{"formula": "SrAu4Sn", "sg": "C2/m", "xc": "DFT-r2SCAN", "Sr 4d partial density of states at the Fermi level per eV per Sr atom": 0.43, "Au 5d partial density of states at the Fermi level per eV per Au atom": 0.091, "Sn 5s partial density of states at the Fermi level per eV per Sn atom": 0.056, "Sn 5p partial density of states at the Fermi level per eV per Sn atom": 0.70}
{"formula": "Pd8InGe2", "sg": "Immm", "xc": "DFT-r2SCAN", "Pd 4d partial density of states at the Fermi level per eV per Pd atom": 0.22, "In 5s partial density of states at the Fermi level per eV per In atom": 0.077, "In 5p partial density of states at the Fermi level per eV per In atom": 0.28, "Ge 4s partial density of states at the Fermi level per eV per Ge atom": 0.064, "Ge 4p partial density of states at the Fermi level per eV per Ge atom": 0.34}
{"formula": "Hf6CuIn2", "sg": "P-62m, hexagonal", "xc": "DFT-r2SCAN", "Hf 5d partial density of states at the Fermi level per eV per Hf atom": 0.88, "Cu 3d partial density of states at the Fermi level per eV per Cu atom": 0.14, "In 5s partial density of states at the Fermi level per eV per In atom": 0.015, "In 5p partial density of states at the Fermi level per eV per In atom": 0.18}
{"formula": "La2Cu4GaAl", "sg": "P-3m1, trigonal", "xc": "DFT-r2SCAN", "La 5d partial density of states at the Fermi level per eV per La atom": 1.38, "La 4f partial density of states at the Fermi level per eV per La atom": 0.10, "Cu 3d partial density of states at the Fermi level per eV per Cu atom": 0.13, "Ga 4s partial density of states at the Fermi level per eV per Ga atom": 0.025, "Ga 4p partial density of states at the Fermi level per eV per Ga atom": 0.67, "Al 3p partial density of states at the Fermi level per eV per Al atom": 0.66}
{"formula": "TaNb2Mo", "sg": "F-43m, cubic", "xc": "DFT-r2SCAN", "Ta 5d partial density of states at the Fermi level per eV per Ta atom": 0.83, "Nb 4d partial density of states at the Fermi level per eV per Nb atom": 1.01, "Mo 4d partial density of states at the Fermi level per eV per Mo atom": 0.83}
{"formula": "Pd3Cu12Au", "sg": "P4/mmm, tetragonal", "xc": "DFT-r2SCAN", "Pd 4d partial density of states at the Fermi level per eV per Pd atom": 0.16, "Cu 3d partial density of states at the Fermi level per eV per Cu atom": 0.14, "Au 5d partial density of states at the Fermi level per eV per Au atom": 0.051}
{"formula": "La2FePtN", "sg": "P4/mmm", "xc": "DFT-r2SCAN", "La 5d partial density of states at the Fermi level per eV per La atom": 0.61, "La 4f partial density of states at the Fermi level per eV per La atom": 0.075, "Fe 3d partial density of states at the Fermi level per eV per Fe atom": 0.60, "Pt 5d partial density of states at the Fermi level per eV per Pt atom": 0.25, "N 2p partial density of states at the Fermi level per eV per N atom": 0.043}
{"formula": "LaZn9Ga3", "sg": "C2/m, monoclinic", "xc": "DFT-r2SCAN", "La 5d partial density of states at the Fermi level per eV per La atom": 0.51, "La 4f partial density of states at the Fermi level per eV per La atom": 0.14, "Zn 3d partial density of states at the Fermi level per eV per Zn atom": 0.008, "Ga 4s partial density of states at the Fermi level per eV per Ga atom": 0.074, "Ga 4p partial density of states at the Fermi level per eV per Ga atom": 0.24}
{"formula": "Li2Mg2IrAuIn2", "sg": "P-4m2, tetragonal", "xc": "DFT-r2SCAN", "Ir 5d partial density of states at the Fermi level per eV per Ir atom": 0.67, "Au 5d partial density of states at the Fermi level per eV per Au atom": 0.069, "In 5s partial density of states at the Fermi level per eV per In atom": 0.060, "In 5p partial density of states at the Fermi level per eV per In atom": 0.64}
{"formula": "Sc3Pd12Sn", "sg": "P4/mmm, tetragonal", "xc": "DFT-r2SCAN", "Sc 3d partial density of states at the Fermi level per eV per Sc atom": 0.35, "Pd 4d partial density of states at the Fermi level per eV per Pd atom": 0.43, "Sn 5s partial density of states at the Fermi level per eV per Sn atom": 0.070, "Sn 5p partial density of states at the Fermi level per eV per Sn atom": 0.28}
{"formula": "VNi7As2", "sg": "I4/mmm", "xc": "DFT-r2SCAN", "V 3d partial density of states at the Fermi level per eV per V atom": 1.40, "Ni 3d partial density of states at the Fermi level per eV per Ni atom": 0.51, "As 4s partial density of states at the Fermi level per eV per As atom": 0.037, "As 4p partial density of states at the Fermi level per eV per As atom": 0.36}
{"formula": "Mn2CrSe6", "sg": "C2/m, monoclinic", "xc": "r2SCAN+rVV10", "Mn 3d partial density of states at the Fermi level per eV per Mn atom": 0.054, "Cr 3d partial density of states at the Fermi level per eV per Cr atom": 0.29, "Se 4p partial density of states at the Fermi level per eV per Se atom": 0.32}
{"formula": "Ti4CuSi4", "sg": "C2/m, monoclinic", "xc": "DFT-r2SCAN", "Ti 3d partial density of states at the Fermi level per eV per Ti atom": 0.83, "Cu 3d partial density of states at the Fermi level per eV per Cu atom": 0.12, "Si 3p partial density of states at the Fermi level per eV per Si atom": 0.083}
{"formula": "Ca5Rh2Sn", "sg": "I4/mcm, tetragonal", "xc": "DFT-r2SCAN", "Ca 3d partial density of states at the Fermi level per eV per Ca atom": 0.19, "Rh 4d partial density of states at the Fermi level per eV per Rh atom": 0.41, "Sn 5s partial density of states at the Fermi level per eV per Sn atom": 0.015, "Sn 5p partial density of states at the Fermi level per eV per Sn atom": 0.15}
{"formula": "Sr5CaZn6", "sg": "Cmmm, orthorhombic", "xc": "DFT-r2SCAN", "Sr 4d partial density of states at the Fermi level per eV per Sr atom": 0.81, "Ca 3d partial density of states at the Fermi level per eV per Ca atom": 0.55, "Zn 3d partial density of states at the Fermi level per eV per Zn atom": 0.005}
{"formula": "VFeNiRu", "sg": "Pmmm, orthorhombic", "xc": "DFT-r2SCAN", "V 3d partial density of states at the Fermi level per eV per V atom": 0.67, "Fe 3d partial density of states at the Fermi level per eV per Fe atom": 0.69, "Ni 3d partial density of states at the Fermi level per eV per Ni atom": 0.49, "Ru 4d partial density of states at the Fermi level per eV per Ru atom": 0.54}
{"formula": "Sc2Pt2CuZn", "sg": "Ibam", "xc": "DFT-r2SCAN", "Sc 3d partial density of states at the Fermi level per eV per Sc atom": 0.69, "Pt 5d partial density of states at the Fermi level per eV per Pt atom": 0.15, "Cu 3d partial density of states at the Fermi level per eV per Cu atom": 0.097, "Zn 3d partial density of states at the Fermi level per eV per Zn atom": 0.009}
{"formula": "La2Pd4CuSb3", "sg": "P-4m2, tetragonal", "xc": "DFT-r2SCAN", "La 5d partial density of states at the Fermi level per eV per La atom": 0.51, "La 4f partial density of states at the Fermi level per eV per La atom": 0.085, "Pd 4d partial density of states at the Fermi level per eV per Pd atom": 0.20, "Cu 3d partial density of states at the Fermi level per eV per Cu atom": 0.080, "Sb 5s partial density of states at the Fermi level per eV per Sb atom": 0.019, "Sb 5p partial density of states at the Fermi level per eV per Sb atom": 0.31}
{"formula": "La2CoPtC", "sg": "P4/mmm, tetragonal", "xc": "DFT-r2SCAN", "La 5d partial density of states at the Fermi level per eV per La atom": 0.49, "La 4f partial density of states at the Fermi level per eV per La atom": 0.053, "Co 3d partial density of states at the Fermi level per eV per Co atom": 0.50, "Pt 5d partial density of states at the Fermi level per eV per Pt atom": 0.16, "C 2p partial density of states at the Fermi level per eV per C atom": 0.13}
{"formula": "Ca2IrGe2", "sg": "P4/mbm", "xc": "DFT-r2SCAN", "Ca 3d partial density of states at the Fermi level per eV per Ca atom": 0.22, "Ir 5d partial density of states at the Fermi level per eV per Ir atom": 0.48, "Ge 4s partial density of states at the Fermi level per eV per Ge atom": 0.002, "Ge 4p partial density of states at the Fermi level per eV per Ge atom": 0.26}
{"formula": "Hf2ZnGe", "sg": "P21/m, monoclinic", "xc": "DFT-r2SCAN", "Hf 5d partial density of states at the Fermi level per eV per Hf atom": 0.83, "Zn 3d partial density of states at the Fermi level per eV per Zn atom": 0.026, "Ge 4s partial density of states at the Fermi level per eV per Ge atom": 0.009, "Ge 4p partial density of states at the Fermi level per eV per Ge atom": 0.079}
{"formula": "TiTa14Nb", "sg": "Cmmm", "xc": "DFT-r2SCAN", "Ti 3d partial density of states at the Fermi level per eV per Ti atom": 1.65, "Ta 5d partial density of states at the Fermi level per eV per Ta atom": 1.05, "Nb 4d partial density of states at the Fermi level per eV per Nb atom": 0.85}
{"formula": "MnNiPd3", "sg": "Cmcm, orthorhombic", "xc": "DFT-r2SCAN", "Mn 3d partial density of states at the Fermi level per eV per Mn atom": 0.20, "Ni 3d partial density of states at the Fermi level per eV per Ni atom": 1.01, "Pd 4d partial density of states at the Fermi level per eV per Pd atom": 0.38}
{"formula": "PrZnSn", "sg": "P63/mmc, hexagonal", "xc": "DFT-r2SCAN", "Pr 5d partial density of states at the Fermi level per eV per Pr atom": 0.38, "Zn 3d partial density of states at the Fermi level per eV per Zn atom": 0.005, "Sn 5s partial density of states at the Fermi level per eV per Sn atom": 0.005, "Sn 5p partial density of states at the Fermi level per eV per Sn atom": 0.11}